Calculated properties

zinc-blende InAs (F-43m), N on As's site, neutral; PBEsol (partly with r2SCAN force constants) + T-matrix (remark: not checked against measurements; the host's gap nearly or wholly closes in this functional); frequency of the lowest phonon-scattering resonance, sharp or broad, determined from scattering phase shifts: 2.2 THz
3C-carborundum, Co<sub>Si</sub>, charge-neutral, 1 unpaired spin; r2SCAN + T-matrix (remark: not checked against measurements; leaves out scattering by the defect's spin or reorientation; rough, as its spin state depends on the k-points; rough, as a distortion around the defect is nearly unstable); frequency of the lowest phonon-scattering resonance, sharp or broad, determined from scattering phase shifts: 2.1 THz